Q: What does r²SCAN give for tetragonal Br₂F₆SiZr (P4̄2₁m)?
A: The magnetic moment is 0.00 μB per atom.

Task: estimate the r2SCAN+rVV10 result for monoclinic potassium scandium hafnium selenide (KSc₅Hf₂Se₁₂) (C2/m).
Answer: magnetic moment 0.00 μB per atom

Task: estimate the PBE0 result for triclinic barium strontium zinc oxide (Ba₂₃Sr₆ZnO₃₀) (P1).
Answer: magnetic moment 0.00 μB per atom

Q: What does HSE06 give for orthorhombic titanium tin oxide (TiSn₇O₁₆) (Fmmm)?
A: The magnetic moment is 0.00 μB per atom.

Q: What does r2SCAN+rVV10 give for trigonal Bi₈CaK₃Ni₆Sc₆Se₃Y₃ (P3m1)?
A: The magnetic moment is 0.00 μB per atom.

Task: estimate the r2SCAN+rVV10 result for orthorhombic indium gallium sulfide (InGa₂S₄) (Imm2).
Answer: magnetic moment 0.00 μB per atom

Task: estimate the r2SCAN+rVV10 result for NaLiBi2Se4 (R-3m).
Answer: magnetic moment 0.00 μB per atom

Q: What does HSE06 give for cubic BaNiO₆SrW (F4̄3m)?
A: The magnetic moment is 0.00 μB per atom.